Simulation summary

DFT-HSE06 run on Ba2SrSi6 in R-3 finished: electronic density of states near the Fermi level (within about 0.4 eV) = 0.182 states/eV per atom
DFT-PBEsol run on Au in I4/mmm finished: electronic density of states near the Fermi level (within about 0.4 eV) = 0.282 states/eV per atom, direction-averaged Drude plasma frequency = 9.108 eV, basal-plane Drude plasma energy ħω_p = 9.010 eV, Drude plasma energy ħω_p along the c axis = 9.300 eV, (ρλ)_avg over directions = 8.222 10⁻¹⁶ Ω m², resistivity–mean free path product in the basal plane = 8.505 10⁻¹⁶ Ω m²; vs observed: Au (Fm-3m): plasma energy = 9.02 eV (Drude fit to measurements, epsilon infinity taken as 1), plasma energy = 8.6 eV (Drude fit to optical data)
DFT-PBEsol run on monoclinic Sn3SiGe3C3 in Cm, no. 8 finished: electronic density of states near the Fermi level (within about 0.4 eV) = 0.202 states/eV per atom, largest normal-mode wavenumber at the simulation cell's Brillouin-zone center = 673.5 cm^-1
DFT (LDA) run on tetragonal Ru4FeMnTa2 in I4/mmm, no. 139 finished: electronic density of states near the Fermi level (within about 0.4 eV) = 1.003 states/eV per atom, spin polarization near EF = -16.83 %, largest local spin magnetic moment μ_spin = 2.995 μ_B